Relaxed structures from a DFT study of Hf on Si's site next to interstitial F in SiO2 (P3221)

They can include metastable forms and reference structures, such as a clean host or a free molecule. Learned potentials proposed many of the starting structures, and made any amorphous part.

A periodic cell (FHfO96Si47, charge -1), relaxed in HSE06:
145
Lattice="-12.4556 4.3147 0 -2.4911 -12.9442 0 7.4733 4.3147 10.9336" pbc="T T T"
Si -6.143 -2.08 0.097
Si -11.198 -2.025 0.099
Si -1.229 -2.038 0.066
O -2.233 -6.284 0.583
O -12.223 2.628 0.631
O -4.756 -10.434 0.656
O -12.238 -6.124 0.721
O -7.251 -6.089 0.736
O -9.75 -1.751 0.746
O -7.228 2.528 0.759
O -4.763 -1.819 0.887
O -9.742 1.849 0.998
O -2.285 -11.193 1.077
O -9.734 -6.874 1.072
O -4.759 -6.853 1.082
O -7.275 -2.575 1.133
O -4.746 1.778 1.052
O -12.229 -2.527 1.231
O -2.239 -2.494 1.234
Si -11.168 2.058 1.731
Si -3.716 -10.95 1.778
Si -1.28 -6.726 1.813
Si -11.145 -6.62 1.799
Si -6.156 -6.561 1.825
Si -8.684 -2.248 1.846
Si -6.132 2.037 1.832
Si -3.641 -2.237 1.98
O -11.692 0.699 2.34
O -1.737 -8.167 2.39
O -11.624 -7.992 2.48
O -6.638 -7.917 2.545
O -1.737 0.634 2.47
O -9.215 -3.591 2.551
O -6.593 0.679 2.567
O -4.055 -3.635 2.665
O -10.971 -5.505 2.941
O -5.971 -5.409 2.937
O -8.483 -1.09 2.937
O 1.464 -1.139 2.896
O -3.617 -9.852 2.953
O -1.398 -5.668 2.996
O -5.951 3.18 2.955
O -3.557 -1.079 3.105
Si -2.648 -8.739 3.593
Si -10.07 4.273 3.603
Si -7.57 -8.615 3.659
Si -10.075 -4.382 3.66
Si -5.025 -4.365 3.721
Si -7.554 -0.012 3.67
Si -2.648 0.117 3.706
Hf -0.311 -4.305 3.873
O -1.211 -2.542 4.109
O -3.621 1.292 4.248
O -3.578 -7.61 4.266
O -8.566 -7.544 4.326
O 1.447 1.065 4.306
O -5.959 -3.258 4.425
O -8.47 1.105 4.374
O -11.075 -3.448 4.479
O 1.299 -5.181 4.599
O -1.71 -9.385 4.733
O -9.04 -5.033 4.713
O -9.119 3.62 4.73
O -4.141 -5.121 4.837
O -6.671 -0.749 4.8
O -4.167 3.738 4.85
O -1.756 -0.259 5.002
Si 1.28 2.201 5.436
Si -3.691 -6.539 5.47
Si 1.455 -6.484 5.474
Si -8.652 -6.398 5.456
Si -6.099 -2.075 5.509
Si -1.218 -1.728 5.474
Si -8.653 2.27 5.469
Si -3.693 2.334 5.482
F -0.837 -4.404 5.793
O 0.262 -1.639 6.14
O -2.301 -6.439 6.238
O -7.246 -6.173 6.198
O -9.547 -2.095 6.163
O -4.681 -1.695 6.162
O 2.689 2.481 6.161
O -7.25 2.552 6.209
O -2.273 2.553 6.209
O -4.803 -7.016 6.537
O 0.207 1.726 6.543
O -7.262 6.119 6.549
O 0.341 -6.766 6.614
O 2.708 -2.478 6.567
O -4.758 1.828 6.588
O -7.058 -2.598 6.696
O -2.193 -2.247 6.659
Si -6.158 -6.616 7.301
Si -1.099 -6.575 7.297
Si -8.519 -2.399 7.338
Si 1.281 -2.183 7.262
Si -3.641 -2.128 7.316
Si -6.176 2.079 7.314
Si -1.173 2.083 7.294
Si 3.781 2.071 7.268
O -4.103 -3.525 7.971
O 0.822 -3.543 7.984
O -6.655 0.706 8.009
O 3.338 0.72 8.019
O -1.416 -7.941 8.124
O -8.97 -3.734 8.113
O -1.692 0.78 8.084
O -4.188 5.044 8.116
O -5.913 -5.397 8.324
O 3.921 3.259 8.345
O 3.971 -5.481 8.376
O -1.069 -5.379 8.388
O 1.435 -1.042 8.4
O -6.048 3.229 8.436
O -0.913 3.27 8.353
O -3.607 -1.005 8.477
Si 2.37 -8.634 9.118
Si -5.013 -4.285 9.062
Si -0.122 -4.271 9.064
Si -7.592 -0.04 9.091
Si 2.41 0.008 9.126
Si 0.026 4.326 9.133
Si -2.634 0.068 9.18
Si -5.152 4.333 9.193
O 1.44 -7.464 9.717
O 3.845 -3.303 9.764
O -5.991 -3.238 9.807
O -1.04 -3.158 9.785
O -0.937 5.44 9.789
O -3.58 1.145 9.903
O 1.524 1.101 9.901
O -6.119 5.42 9.884
O -4.044 -4.976 10.149
O 0.804 -4.97 10.198
O -6.655 -0.72 10.215
O 3.354 -0.749 10.188
O -1.686 -0.655 10.269
O -4.243 3.636 10.322
O 0.855 3.594 10.312
O 5.643 3.604 10.326
Si 1.292 -6.348 10.872
Si -6.173 -2.086 10.923
Si 3.781 -2.138 10.876
Si -1.185 -2.037 10.927
Si -1.133 6.6 10.892

A periodic cell (FHfO96Si47, charge -1), relaxed in DD-r2SCAN (41.7% exact exchange):
145
Lattice="-12.2604 4.2471 0 -2.4521 -12.7414 0 7.3562 4.2471 10.7833" pbc="T T T"
Si -11.025 -1.952 0.093
Si -6.053 -2.013 0.097
Si -1.217 -1.976 0.067
O -2.174 -6.154 0.547
O -4.657 -10.267 0.598
O -12.005 2.596 0.582
O -12.02 -6.016 0.664
O -7.098 -5.982 0.679
O -9.57 -1.712 0.707
O -7.089 2.492 0.708
O -4.656 -1.778 0.835
O -9.564 1.795 1.006
O -2.224 -11.025 1.077
O -4.65 -6.751 1.1
O -9.548 -6.728 1.104
O -4.644 1.754 1.079
O -12.016 -2.475 1.233
O -7.129 -2.538 1.156
O -2.175 -2.44 1.258
Si -3.663 -10.799 1.735
Si -10.998 1.998 1.694
Si -1.261 -6.629 1.781
Si -10.98 -6.517 1.772
Si -6.061 -6.477 1.794
Si -8.552 -2.24 1.821
Si -6.047 1.987 1.809
Si -3.589 -2.204 1.959
O -1.746 -8.066 2.309
O -11.566 0.651 2.257
O -11.474 -7.895 2.4
O -1.75 0.593 2.395
O -6.577 -7.832 2.462
O -9.101 -3.593 2.463
O -6.536 0.63 2.5
O -4.027 -3.599 2.604
O -3.592 -9.734 2.924
O -10.877 -5.432 2.938
O -5.914 -5.362 2.932
O 1.417 -1.167 2.878
O -8.392 -1.127 2.949
O -1.402 -5.619 2.987
O -5.916 3.103 2.95
O -3.55 -1.07 3.094
Si -2.645 -8.599 3.523
Si -9.946 4.207 3.54
Si -7.503 -8.469 3.6
Si -9.986 -4.287 3.601
Si -7.48 -0.015 3.627
Si -2.644 0.131 3.648
Si -4.981 -4.297 3.676
Hf -0.357 -4.214 3.831
O -1.243 -2.463 4.054
O -3.579 -7.468 4.152
O -8.472 -7.359 4.212
O 1.384 1.082 4.196
O -3.594 1.319 4.164
O -10.947 -3.26 4.325
O -5.903 -3.179 4.346
O -8.379 1.125 4.285
O 1.275 -4.952 4.629
O -1.713 -9.197 4.677
O -9.004 -4.897 4.708
O -9.007 3.61 4.69
O -4.095 -5.013 4.799
O -6.597 -0.697 4.775
O -4.155 3.727 4.809
O -1.743 -0.2 4.938
Si 1.261 2.191 5.341
Si -3.644 -6.44 5.379
Si -8.538 -6.262 5.375
Si 1.446 -6.306 5.393
Si -6.004 -2.019 5.442
Si -1.198 -1.65 5.406
Si -8.516 2.265 5.394
Si -3.637 2.337 5.404
F -0.935 -4.336 5.726
O -9.347 -2.063 6.023
O -4.574 -1.661 6.045
O 0.296 -1.605 6.01
O 2.684 2.448 6.021
O -2.246 -6.406 6.107
O -7.116 -6.039 6.058
O -7.095 2.525 6.078
O -2.207 2.551 6.08
O -4.723 -6.92 6.458
O 0.374 -6.628 6.546
O 2.704 -2.415 6.527
O 0.235 1.706 6.47
O -4.646 1.81 6.536
O -7.117 6.004 6.5
O -2.12 -2.153 6.62
O -6.911 -2.549 6.652
Si -6.083 -6.521 7.181
Si -1.079 -6.494 7.188
Si -8.387 -2.38 7.237
Si 1.258 -2.16 7.163
Si -3.581 -2.097 7.222
Si -6.079 2.03 7.209
Si -1.156 2.046 7.18
Si 3.714 2.01 7.16
O -4.049 -3.501 7.826
O 0.769 -3.519 7.834
O -6.59 0.654 7.843
O -1.712 0.744 7.918
O 3.23 0.659 7.855
O -4.198 4.942 7.945
O -1.384 -7.86 7.995
O -8.88 -3.713 7.96
O -5.852 -5.339 8.23
O 3.857 -5.425 8.293
O -1.105 -5.317 8.283
O 1.35 -1.058 8.328
O -0.921 3.191 8.271
O 3.816 3.158 8.268
O -3.601 -1.012 8.401
O -6.003 3.134 8.365
Si -4.97 -4.206 8.927
Si -0.172 -4.197 8.93
Si 2.284 -8.5 8.991
Si -7.518 -0.029 8.955
Si 2.316 0.017 8.998
Si -2.633 0.084 9.046
Si 0.001 4.27 9.007
Si -5.124 4.273 9.063
O 1.366 -7.32 9.55
O 3.756 -3.19 9.587
O -5.938 -3.132 9.613
O -1.073 -3.067 9.619
O -0.952 5.416 9.588
O -3.558 1.187 9.727
O 1.454 1.151 9.712
O -6.077 5.375 9.721
O 0.741 -4.86 10.08
O -4.032 -4.846 10.054
O -6.594 -0.659 10.1
O 3.249 -0.681 10.092
O -1.686 -0.591 10.149
O -4.202 3.639 10.201
O 0.791 3.598 10.23
O 5.52 3.597 10.217
Si 1.259 -6.228 10.718
Si 3.72 -2.067 10.725
Si -1.122 6.522 10.733
Si -6.082 -2.022 10.758
Si -1.167 -1.968 10.773

A periodic cell (FHfO192Si95, charge -1), relaxed in r2SCAN:
289
Lattice="-12.2978 4.2601 -10.8319 2.4596 12.7802 -10.8319 2.4596 -4.2601 -16.2478" pbc="T T T"
O -6.014 11.635 -34.95
Hf -7.738 8.539 -34.06
Si -3.643 10.78 -32.479
F -8.28 8.452 -32.14
O -7.119 11.153 -31.87
O -2.189 11.019 -31.814
O -6.974 6.111 -31.312
O -4.68 10.311 -31.337
Si -8.459 6.242 -30.711
Si -1.163 10.499 -30.683
Si -6.148 10.577 -30.713
O -1.669 9.105 -30.052
O -6.639 9.205 -30.039
O -8.811 4.844 -29.944
O -8.523 7.396 -29.569
O -3.483 7.309 -29.478
O -6.058 11.673 -29.521
Si -7.589 8.538 -28.925
Si -2.577 8.491 -28.864
Si -5.08 12.772 -28.882
O -5.975 5.431 -28.287
O 1.344 9.717 -28.265
O -3.528 9.629 -28.23
O -8.529 9.659 -28.233
O -6.639 7.912 -27.765
O -1.616 7.921 -27.694
O -4.144 12.134 -27.729
O -9.065 12.182 -27.715
O -9.074 3.636 -27.647
Si -8.524 2.247 -27.053
Si -6.079 6.547 -27.124
Si -8.546 10.791 -27.083
Si -3.614 10.76 -27.079
Si -1.114 6.537 -27.033
O -4.621 6.795 -26.473
O -7.069 11.017 -26.471
O -7.05 2.475 -26.44
O -9.53 6.768 -26.437
O -2.161 11.023 -26.429
O 0.316 6.784 -26.341
O -9.52 1.736 -25.888
O -7.063 6.032 -25.946
O -2.163 6.04 -25.909
O 2.793 6.138 -25.877
O -4.619 10.267 -25.912
O 0.308 10.312 -25.91
O -7.063 14.533 -25.899
Si -6.068 1.98 -25.256
Si -8.515 6.268 -25.286
Si -3.634 6.284 -25.3
Si -6.083 10.533 -25.286
Si -1.152 10.531 -25.264
Si 1.358 6.345 -25.177
Si -8.518 14.792 -25.248
O -4.152 4.898 -24.658
O -6.606 0.615 -24.611
O -9.017 4.881 -24.635
O -1.669 9.142 -24.629
O -6.619 9.169 -24.618
O 3.224 9.179 -24.604
O -9.072 13.422 -24.606
O -4.117 13.414 -24.613
O 0.89 4.936 -24.539
O -6.016 3.127 -24.119
O -0.998 3.141 -24.126
O -8.459 7.383 -24.117
O -3.584 7.407 -24.138
O -6.016 11.671 -24.141
O -1.102 11.652 -24.098
O 1.355 7.483 -24.024
Si -7.553 -0.013 -23.462
Si -9.978 4.279 -23.485
Si -5.086 4.282 -23.494
Si -7.552 8.541 -23.457
Si -2.627 8.526 -23.482
Si -5.084 12.801 -23.471
Si -0.054 4.249 -23.426
Si 2.26 8.672 -23.406
O 3.617 6.024 -23.021
O -3.556 1.166 -22.854
O -6.02 5.435 -22.868
O 1.274 9.864 -22.918
O -8.49 1.136 -22.82
O -1.015 5.362 -22.761
O -8.506 9.659 -22.801
O -3.543 9.685 -22.838
O -6.017 13.958 -22.85
O -6.601 -0.613 -22.301
O -9.073 3.645 -22.307
O 0.864 3.557 -22.29
O -4.16 3.668 -22.32
O -6.612 7.923 -22.296
O -1.72 7.869 -22.323
O -9.113 12.143 -22.295
O -4.18 12.168 -22.29
O 3.12 8.304 -22.083
Si 1.282 2.101 -21.714
Si -8.579 2.252 -21.659
Si -3.647 2.277 -21.685
Si -6.093 6.529 -21.681
Si -3.653 10.782 -21.656
Si 1.235 10.874 -21.656
Si -6.059 15.071 -21.672
Si -1.17 6.515 -21.644
Si 3.667 6.825 -21.642
Si -8.59 10.775 -21.625
O -9.502 15.431 -21.093
O 2.708 2.106 -21.013
O -7.13 2.493 -20.995
O -2.206 2.531 -21.018
O -9.564 6.753 -21.001
O -4.64 6.761 -21.024
O 0.242 6.846 -20.957
O -7.123 11.032 -21.003
O -2.214 11.042 -20.977
O 0.21 1.639 -20.598
O -9.607 1.763 -20.513
O -4.657 1.753 -20.54
O -7.096 5.985 -20.539
O -2.19 5.999 -20.502
O -9.568 10.241 -20.454
O -4.67 10.241 -20.528
O 0.249 10.301 -20.507
O -7.072 14.608 -20.52
O 2.731 6.303 -20.424
Si -6.102 1.974 -19.865
Si -1.187 1.982 -19.892
Si -8.543 6.213 -19.869
Si -3.645 6.245 -19.86
Si -6.114 10.511 -19.855
Si -8.563 14.811 -19.912
Si 1.264 6.364 -19.804
Si -1.2 10.515 -19.834
O -9.156 13.443 -19.392
O -9.056 4.812 -19.256
O -6.599 0.583 -19.225
O -1.748 0.627 -19.223
O -4.173 4.855 -19.238
O 0.803 4.929 -19.216
O -6.649 9.127 -19.228
O -1.715 9.114 -19.224
O 3.161 9.156 -19.21
O -4.115 13.387 -19.165
O -3.544 -1.19 -18.661
O 1.463 -1.097 -18.747
O -10.95 3.1 -18.671
O -6.009 3.069 -18.681
O -1.029 3.105 -18.742
O -8.437 7.287 -18.673
O -3.574 7.349 -18.682
O -5.976 11.615 -18.69
O 1.252 7.433 -18.587
O -1.122 11.593 -18.63
Si 2.414 0.013 -18.06
Si -9.985 4.237 -18.063
Si -5.075 4.222 -18.058
Si -0.127 4.262 -18.077
Si -2.641 -0.01 -18.042
Si -7.516 8.453 -18.042
Si -2.632 8.494 -18.045
Si 2.262 8.551 -18.012
Si -5.071 12.759 -18.016
Si -0.173 12.76 -18.044
O 1.451 1.178 -17.487
O -3.61 1.108 -17.401
O -8.437 1.158 -17.396
O -6.02 5.338 -17.394
O -10.893 5.412 -17.445
O -1.098 5.374 -17.419
O -3.555 9.64 -17.388
O 1.364 9.714 -17.355
O -5.992 13.917 -17.385
O -8.469 9.496 -17.299
O -8.54 12.073 -17.023
O -1.673 -0.574 -16.875
O -9.055 3.642 -16.882
O -4.109 3.629 -16.907
O 0.791 3.644 -16.898
O -6.494 7.855 -16.942
O -1.688 7.874 -16.89
O 0.78 12.207 -16.858
O -4.158 12.125 -16.835
Si -3.617 2.243 -16.251
Si 1.332 2.253 -16.29
Si -10.982 6.526 -16.278
Si -6.044 6.479 -16.252
Si -1.147 6.494 -16.255
Si -1.154 -1.968 -16.247
Si -8.523 2.268 -16.229
Si -8.357 10.719 -16.231
Si -3.567 10.758 -16.219
Si 1.329 10.839 -16.202
O -2.071 11.021 -15.667
O 0.32 -1.759 -15.629
O -7.069 2.524 -15.579
O -2.139 2.453 -15.649
O -4.584 6.695 -15.609
O 0.316 6.74 -15.626
O -9.535 6.785 -15.614
O -6.882 10.763 -15.574
O 2.8 11.071 -15.586
O 0.317 1.695 -15.156
O -4.606 1.788 -15.059
O -7.07 6.029 -15.09
O -2.126 5.997 -15.067
O 2.779 6.063 -15.046
O -4.434 10.229 -14.957
O 0.363 10.342 -15.006
Si -1.128 1.954 -14.492
Si -8.529 6.282 -14.454
Si 1.31 -2.248 -14.446
Si -6.065 2.023 -14.416
Si -3.583 6.25 -14.424
Si 1.306 6.285 -14.432
Si -5.923 10.401 -14.352
Si -1.129 10.558 -14.437
O -1.671 0.594 -13.813
O -9.061 4.899 -13.821
O 0.808 4.897 -13.779
O -1.652 9.175 -13.797
O -4.1 4.883 -13.745
O -6.415 9.028 -13.666
O 1.37 -1.103 -13.309
O -6.001 3.144 -13.254
O -1.042 3.082 -13.344
O -8.437 7.388 -13.281
O -3.529 7.411 -13.301
O 1.322 7.433 -13.294
O -1.126 11.697 -13.291
O -10.892 3.12 -13.248
Si -0.159 4.242 -12.664
Si -0.174 12.832 -12.651
Si -2.645 0.043 -12.644
Si -9.964 4.282 -12.632
Si -5.068 4.284 -12.599
Si -7.499 8.501 -12.59
Si -2.583 8.54 -12.64
Si 2.273 8.548 -12.614
O -3.598 1.216 -12.072
O -1.17 5.351 -12.069
O 1.385 1.172 -12.029
O -10.916 5.417 -11.995
O -6.005 5.443 -11.983
O 1.359 9.703 -11.958
O -3.491 9.676 -11.949
O 0.741 3.636 -11.465
O -8.985 3.695 -11.488
O -1.649 7.877 -11.503
O 0.754 12.217 -11.49
O -1.764 -0.495 -11.399
O -4.17 3.672 -11.402
O -6.676 7.891 -11.342
Si -1.167 6.466 -10.897
Si -3.637 2.26 -10.834
Si 1.283 2.254 -10.832
Si -6.08 6.512 -10.772
Si 1.319 10.861 -10.822
O 0.322 6.621 -10.317
O 0.232 -1.691 -10.166
O -7.049 2.467 -10.198
O -2.164 2.456 -10.214
O -4.615 6.775 -10.156
O -4.61 1.714 -9.665
O 0.28 1.693 -9.695
O -2.153 5.992 -9.709
O -7.054 5.96 -9.607
Si -1.182 1.906 -9.052
Si 1.214 6.105 -9.064
Si 1.237 -2.252 -9.03
Si -6.066 1.975 -9.015
Si -3.581 6.269 -9.02
O 0.692 4.657 -8.546
O -1.722 0.513 -8.439
O -4.11 4.894 -8.366
O -5.992 3.126 -7.882
O -1.137 2.96 -7.831
O 1.075 7.111 -7.833
Si -0.199 4.157 -7.289
Si -5.072 4.274 -7.227
O -1.164 5.307 -6.697
O -3.544 1.163 -6.6
O 0.766 3.629 -6.103
O -4.163 3.655 -6.044
Si -3.621 2.27 -5.422
O -2.167 2.528 -4.777
O 0.303 1.737 -4.303
O -4.629 1.753 -4.268
Si -1.136 2.028 -3.636
O -1.687 0.664 -2.976
